Calculated properties

Within GGA-PBEsol, Al2B3N5 (Imm2, no. 44) (3 GPa) is found to have a lowest zone-center optical phonon frequency (negative if imaginary) of 245.3 cm⁻¹, a directionally averaged lattice thermal conductivity κL at 300 K of 112.1 W/(m K) and an average κL at 300 K (isotopically pure) of 116.4 W/(m K). Within r²SCAN+SOC, Rb4MgP2 (R-3m, no. 166) is found to have a volume per atom of 41.2 Å³/atom. HfSn2S3Se3 (R3) was studied in LDA (remark: doubtful: the gap is so narrow that the bands may be inverted), where its hole conductivity effective mass (directional harmonic mean) equals 0.482 m_0. Within LDA, Cd3Se2Te (Imm2, no. 44) is found to have an E_f of -0.48 eV atom⁻¹. CsRbPdH4 (P-4n2, no. 118) was studied in GGA-PBEsol, where its shear modulus (VRH average) equals 5.49 GPa, its Young's modulus E in the Hill approximation equals 14.49 GPa, its maximum zone-centre vibrational frequency of the computational cell equals 1868 cm⁻¹, its energy of mixing ΔE_mix (reference states: Cs2PdH4 and Rb2PdH4, both in space group P42/mnm) equals 5.460 meV atom⁻¹, its Voigt-Reuss-Hill Poisson ratio ν_VRH equals 0.319 and its polycrystalline longitudinal elastic wave velocity vl equals 2.416 km s⁻¹. Within r²SCAN, NaLiAl2Se4 (I-4, no. 82) is found to have an E_f of -1.23 eV atom⁻¹. L12 NbRh3 was studied in LDA (remark: without LO-TO splitting), where its highest optical phonon frequency at Γ equals 221 cm⁻¹. MgGeSnS3 (P3m1) was studied in r²SCAN, where its volume per atom equals 20.8 Å³/atom. Ge3Si2C (P3m1) (+0.5% biaxial strain in the (10-10) plane) was studied in HISS, where its strain-induced change in total energy equals 0.699 meV atom⁻¹ and its ⟨σ∥⟩ (tension positive) equals 1.244 GPa. Within HISS, CrSn4 (Im-3m) (on the lattice of CrAl4) is found to have a N(E) within ~0.2 eV of EF of 0.240 states/eV per atom, a spin polarization near EF of 2.31 % and a largest on-site spin moment of 2.509 μB. Li2TeI6 (R-3, no. 148) was studied in PET-OMat-S+D3(BJ) (machine-learned potential), where its shear modulus (VRH average) equals 11.66 GPa, its Young's modulus E in the Hill approximation equals 27.60 GPa, its C11 equals 36.82 GPa, its C12 equals 6.20 GPa, its C13 equals 5.11 GPa and its C33 equals 26.25 GPa. Cd2SnGeN4 (I-4) (on the lattice of Zn2SnGeN4) was studied in HSE06 (remark: without LO-TO splitting), where its highest optical phonon frequency at Γ equals 888 cm⁻¹. SnSi4GeC4 (Cm) was studied in GGA-PBEsol, where its E_f equals 0.18 eV atom⁻¹. Within LAK, Cs2SnBrCl3I2 (Fmm2, no. 42) is found to have a calculated electronic band gap of 1.86 eV. Zr2AgCu (P4mm, no. 99) was studied in r²SCAN, where its 300 K lattice-scattering resistivity in the basal plane equals 17.41 μΩ·cm, its ρph(300 K) along c equals 20.62 μΩ·cm, its electron-phonon coupling strength λ equals 0.337 and its mean free path le of conduction electrons at 300 K equals 7.108 nm. Within rVV10, Ti2PdTe3Se3 (R3, no. 146) (constrained to the PdPt2Te3Se3 lattice) is found to have a lowest zone-center optical phonon frequency (negative if imaginary) of 61.63 cm⁻¹.